With r2SCAN+rVV10, we obtain for Hf2 S6 Ti1 (No. 12) an energy above hull (E<sub>hull</sub>) of 14 meV atom⁻¹, an E<sub>coh</sub> of 5.78 eV atom⁻¹, a ρ of 5.15 g/cm³ and an E<sub>form</sub> (SOC) of -1.693 eV atom⁻¹.